Sr₆RuIr₂O₁₂ (C2/m, #12) was studied in r2SCAN, where its Ir-site Vzz equals -15.4 ×10²¹ V/m² and its asymmetry parameter of the electric field gradient at Ir equals 0.04.
CaScPt2Al (I-4m2) was studied in r2SCAN, where its Pt-site Vzz equals -30.0 ×10²¹ V/m² and its asymmetry parameter of the electric field gradient at Pt equals 0.98.
RuPtGa₂ (P4/mmm, #123) was studied in r2SCAN, where its Pt-site Vzz equals 16.9 ×10²¹ V/m² and its asymmetry parameter of the electric field gradient at Pt equals 0.00.
Ti₅Pd₄Pt (P4/mmm, #123) was studied in r2SCAN, where its Pt-site Vzz equals -7.23 ×10²¹ V/m² and its asymmetry parameter of the electric field gradient at Pt equals 0.00.
HgZnTe₂ (Pmn2₁, #31) was studied in r2SCAN+rVV10, where its Hg-site Vzz equals -3.19 ×10²¹ V/m², its asymmetry parameter of the electric field gradient at Hg equals 0.62, its magnitude of the Hg quadrupole coupling constant equals 29.9 MHz and its frequency of the uppermost Hg NQR line equals 15.9 MHz.
AgAuGa4 (P4/mmm) was studied in r2SCAN, where its Au-site Vzz equals 2.35 ×10²¹ V/m², its asymmetry parameter of the electric field gradient at Au equals 0.00, its magnitude of the Au quadrupole coupling constant equals 31.0 MHz and its frequency of the uppermost Au NQR line equals 15.5 MHz.
Within r2SCAN, Ag₅Au₂Ga₂ (C2/m, #12) is found to have an Au-site Vzz of 6.36 ×10²¹ V/m², an asymmetry parameter of the electric field gradient at Au of 0.85, a magnitude of the Au quadrupole coupling constant of 84.1 MHz and a frequency of the uppermost Au NQR line of 46.8 MHz.
Within r2SCAN, Ca7Pt2Au2 (Imm2) is found to have a Pt-site Vzz of -8.84 ×10²¹ V/m² and an asymmetry parameter of the electric field gradient at Pt of 0.98.